monoclinic hafnium dioxide (P2₁/c), silicon–lutetium complex (SiHf–LuHf), charge 0, spin 1/2, about C1 symmetry, nucleus: O with 3 Hf at 2.11 to 2.16 Å and 1 O at 2.12 Å, with the most spin by r2SCAN on HSE06 geometries (remark: a lower, rearranged state exists) → quadrupole coupling eQVzz/h of ¹⁷O -6.39 MHz, net spin on the atom (in its Voronoi cell) 0.470 electrons
alpha-Al2O3 (R-3c), Pd on Al's site, charge -1, spin 1, about C3 symmetry, nucleus: O with 3 Al at 1.81 to 1.95 Å and 1 Pd at 2.18 Å, 2.18 Å from the atom with the most spin, mean of 6 alike by r2SCAN on HSE06 geometries → quadrupole coupling eQVzz/h of ¹⁷O 2.07 MHz, net spin on the atom (in its Voronoi cell) 0.102 electrons
HfZrO4 (Pc), Al on Hf's site next to W on Hf's site, polar orthorhombic phase, Hf and Zr in alternate (001) planes, charge -2, spin 3/2, about C1 symmetry, nucleus: O with 1 Al at 1.87 Å and 2 Zr at 2.01 to 2.15 Å, 3.06 Å from the atom with the most spin by r2SCAN on HSE06 geometries → quadrupole coupling eQVzz/h of ¹⁷O -1.13 MHz, net spin on the atom (in its Voronoi cell) 0.036 electrons
rutile germanium oxide (P4₂/mnm), germanium-site zinc (ZnGe), charge +1, spin 3/2, about C2h symmetry, nucleus: O with 3 Ge at 1.87 to 1.92 Å, 2.54 Å from the atom with the most spin, mean of 4 alike by r2SCAN on HSE06 geometries → quadrupole coupling eQVzz/h of ¹⁷O 6.85 MHz, net spin on the atom (in its Voronoi cell) 0.052 electrons
ZrSiO4 (I41/amd), Al on Si's site next to a vacancy of O, charge 0, spin 1/2, about Cs symmetry, nucleus: O with 1 Al at 1.71 Å and 2 Zr at 2.12 to 2.14 Å, 1.71 Å from the atom with the most spin by r2SCAN on HSE06 geometries (remark: the sign means little, as η is near 1) → quadrupole coupling eQVzz/h of ¹⁷O -2.22 MHz
cubic Y2O3 (Ia-3), Ca on Y's site next to N on O's site, charge -1, spin 1/2, on the Y site with 6 O at a mean 2.28 Å, about C1 symmetry, nucleus: O with 4 Y at 2.26 to 2.31 Å, 3.0 Å from the atom with the most spin by HSE06 (remark: the sign means little, as η is near 1) → quadrupole coupling eQVzz/h of ¹⁷O 0.57 MHz, field-gradient asymmetry η 0.91
magnesium monoxide, hydrogen–gallium complex (Hᵢ–Ga_Mg), charge +1, spin 1/2, about C4v symmetry, nucleus: O with 1 Ga at 1.85 Å and 5 Mg at 2.11 to 2.17 Å, 3.55 Å from the atom with the most spin by r2SCAN on HSE06 geometries (remark: this charge is never the stable one) → quadrupole coupling eQVzz/h of ¹⁷O -2.84 MHz, net spin on the atom (in its Voronoi cell) 0.004 electrons
zinc monoxide, zinc-site molybdenum (MoZn), charge +3, spin 1/2, about Cs symmetry, nucleus: O with 4 Zn at 1.94 to 1.98 Å, 4.02 Å from the atom with the most spin, mean of 2 alike by HSE06 (remark: the sign means little, as η is near 1) → quadrupole coupling eQVzz/h of ¹⁷O -0.34 MHz, field-gradient asymmetry η 0.94